Simulation summary

With HSE06 hybrid DFT, we obtain for Bi3GaS3Te3 [Pm] (same cell size and shape as Bi3SbS3Te3) a calculated energy gap of 0.97 eV.

Calculations on PbGeSi3 [Imm2] with vdW-DF2 (remark: doubtful: the gap is so narrow that the bands may be crossed or inverted) yield a calculated energy gap of 0.12 eV.

With HSE06 hybrid DFT, we obtain for Ag5CuO2Te [P4/mmm] a calculated energy gap of 0.00 eV.

With DFT (PBEsol), we obtain for Sc4RhCo2Hg [R-3m] (+1.2% (0001) biaxial strain) a calculated energy gap of 0.00 eV.